* gas-phase dissociation GaH2(NMe2)⁺ → GaH2⁺ + NMe2: ωB97M-V//ωB97X-D3(BJ) (remark: not checked against measurements) dissociation energy at 0 K 2.50 eV
* gas-phase dissociation SbH2(SMe)⁺ → SbH(SMe) + H⁺: ωB97M-V//ωB97X-D3(BJ) (remark: not checked against measurements) dissociation energy at 0 K 7.57 eV
* the gas-phase dissociation LaI3⁺ (rearranged) → LaI2⁺ + I: ωB97M-V//ωB97X-D3(BJ) (remark: not checked against measurements; includes a large, rough spin-orbit shift) dissociation energy at 0 K 1.10 eV
* gas-phase dissociation SiI(OMe)3⁻ → Si(OMe)3⁻ + I: ωB97M-V//ωB97X-D3(BJ) (remark: not checked against measurements; the ion is at best metastable) dissociation energy at 0 K 1.98 eV
* SeO2Br2⁻(g) → SeO2Br⁻(g) + Br(g): ωB97M-V//ωB97X-D3(BJ) (remark: not checked against measurements) dissociation energy at 0 K 0.66 eV
* gas-phase dissociation ZnMe2(PMe3)⁺ → ZnMe2⁺ + PMe3: ωB97M-V//ωB97X-D3(BJ) (remark: not checked against measurements) dissociation energy at 0 K 2.07 eV
* the gas-phase dissociation YCl3⁻ → YCl2 + Cl⁻: ωB97M-V//ωB97X-D3(BJ) (remark: not checked against measurements) dissociation energy at 0 K 3.21 eV
* the gas-phase dissociation VO2F⁺ → VOF + O⁺: ωB97M-V//ωB97X-D3(BJ) (remark: not checked against measurements; unsure, as CCSD(T) disagrees; the double hybrid and the other functionals disagree) dissociation energy at 0 K 7.49 eV
* gas-phase dissociation Ge(OMe)2⁺ (rearranged) → Ge(OMe)⁺ + OCH3: ωB97M-V//ωB97X-D3(BJ) (remark: not checked against measurements) dissociation energy at 0 K 1.45 eV
* FeBr2(CO)⁻(g) → FeBr2⁻(g) + CO(g): ωB97M-V//ωB97X-D3(BJ) (remark: not checked against measurements) dissociation energy at 0 K 0.67 eV
* gas-phase dissociation ZnEt(NHtBu)⁺ → Zn(NHtBu)⁺ + C2H5: ωB97M-V//ωB97X-D3(BJ) (remark: not checked against measurements) dissociation energy at 0 K 2.81 eV
* reaction FeO(OH)⁺(g) → FeO(g) + OH⁺(g): ωB97M-V//ωB97X-D3(BJ) (remark: not checked against measurements; the double hybrid and the other functionals disagree) dissociation energy at 0 K 6.98 eV
* the gas-phase dissociation NHMe⁺ (rearranged) → NMe⁺ (rearranged) + H, parent molecule: methylaminyl radical: ωB97M-V//ωB97X-D3(BJ) (remark: not checked against measurements) dissociation energy at 0 K 5.19 eV
* gas-phase dissociation As(OMe)3⁻ → As(OMe)2 + OCH3⁻: ωB97M-V//ωB97X-D3(BJ) (remark: not checked against measurements; the ion is at best metastable) dissociation energy at 0 K 1.51 eV
* gas-phase dissociation PCl2(NHMe)⁺ → PCl2 + NHMe⁺ (rearranged): ωB97M-V//ωB97X-D3(BJ) (remark: not checked against measurements) dissociation energy at 0 K 0.44 eV
* loss of I⁻ from gaseous GaClI2⁻ to give GaClI: ωB97M-V//ωB97X-D3(BJ) (remark: not checked against measurements) dissociation energy at 0 K 1.91 eV